DFT results

r²SCAN+rVV10 gives I-42d MgGeP2(101) on I-42d CuInSe2(110) an interface separation energy of 0.809 J/m², a shortest nearest-neighbor distance across the interface of 2.16 Å and an interface dipole barrier of -0.591 eV. r²SCAN+rVV10 predicts that Na(110) on TaTe₄(100) has an interface separation energy of 1.17 J/m², a shortest nearest-neighbor distance across the interface of 2.95 Å and a contact potential difference Φ(Na) − Φ(TaTe₄) of -2.00 eV.